First-principles data

Task: estimate the r2SCAN shifted to the HSE06 gap result for TlBeInF4 (space group #11).
Answer: refractive index at long wavelengths 2.00, electronic permittivity 3.99, refractive index at 589 nm 2.20, birefringence at long wavelengths 0.346, birefringence at 589 nm 0.668 and onset of direct absorption at 1 per μm 2.84 eV

Task: estimate the r2SCAN shifted to the HSE06 gap result for Ba2SrRe2N6 (space group #12).
Answer: refractive index at long wavelengths 2.28, electronic permittivity 5.19, refractive index at 589 nm 2.39, birefringence at long wavelengths 0.275, birefringence at 589 nm 0.301 and Abbe number 14

In experiments on PbCl2 (Pnma), the refractive index is 2.2 (cotunnite, at 589 nm) and the electronic permittivity is 4.5 (square of refractive index).
Task: estimate the r2SCAN shifted to the HSE06 gap + spin-orbit coupling result for cotunnite (lead chloride).
Answer: refractive index at long wavelengths 2.23, electronic permittivity 4.96, refractive index at 589 nm 2.33, birefringence at long wavelengths 0.031, birefringence at 589 nm 0.035 and Abbe number 17

Q: What does r2SCAN+rVV10 shifted to the HSE06 gap give for AgSeH (space group #39)?
A: The refractive index at long wavelengths is 2.39, the electronic permittivity is 5.73, the refractive index at 589 nm is 2.62, the birefringence at long wavelengths is 0.027, the birefringence at 589 nm is 0.141 and the onset of direct absorption at 1 per μm is 2.41 eV.

Q: What does r2SCAN+rVV10 shifted to the HSE06 gap give for Rb3LaY2S6 (space group #12)?
A: The refractive index at long wavelengths is 2.13, the electronic permittivity is 4.53, the refractive index at 589 nm is 2.22, the birefringence at long wavelengths is 0.087, the birefringence at 589 nm is 0.108 and the Abbe number is 16.

Task: estimate the r2SCAN+rVV10 shifted to the HSE06 gap result for InICl2 (space group #12).
Answer: refractive index at long wavelengths 1.99, electronic permittivity 3.97, refractive index at 589 nm 2.06, birefringence at long wavelengths 0.145, birefringence at 589 nm 0.183 and Abbe number 19

Q: What does r2SCAN+rVV10 shifted to the HSE06 gap give for KUBr6 (space group #12)?
A: The refractive index at long wavelengths is 1.91, the electronic permittivity is 3.65, the refractive index at 589 nm is 2.00, the birefringence at long wavelengths is 0.028, the birefringence at 589 nm is 0.032 and the Abbe number is 11.

Task: estimate the r2SCAN shifted to the HSE06 gap result for HoBiCd2O6 (space group #146).
Answer: refractive index at long wavelengths 2.11, electronic permittivity 4.44, refractive index at 589 nm 2.20, birefringence at long wavelengths 0.045, birefringence at 589 nm 0.047 and onset of direct absorption at 1 per μm 3.10 eV

Task: estimate the r2SCAN shifted to the HSE06 gap + spin-orbit coupling result for La2BiH3 (space group #12).
Answer: refractive index at long wavelengths 3.69, electronic permittivity 13.6, refractive index at 589 nm 3.35, birefringence at long wavelengths 0.155, birefringence at 589 nm 0.476 and onset of direct absorption at 1 per μm 0.88 eV

Task: estimate the r2SCAN+rVV10 shifted to the HSE06 gap result for Li2ZrCl6 (lithium zirconium chloride) (space group #163).
Answer: refractive index at long wavelengths 1.85, electronic permittivity 3.41, refractive index at 589 nm 1.89, birefringence at long wavelengths 0.028, birefringence at 589 nm 0.030 and Abbe number 27

Experimentally, Na3PO4 (P-421c) has a refractive index of 1.493 (at 589 nm, least principal value).
Task: estimate the r2SCAN shifted to the HSE06 gap result for Na3PO4 (trisodium phosphate) (space group #31).
Answer: refractive index at long wavelengths 1.48, electronic permittivity 2.18, refractive index at 589 nm 1.49, birefringence at long wavelengths 0.003, birefringence at 589 nm 0.003 and Abbe number 67

Q: What does r2SCAN shifted to the HSE06 gap give for ZnRuO4 (space group #13)?
A: The refractive index at long wavelengths is 3.70, the electronic permittivity is 13.7, the refractive index at 589 nm is 3.73, the birefringence at long wavelengths is 0.463, the birefringence at 589 nm is 2.180 and the onset of direct absorption at 1 per μm is 1.28 eV.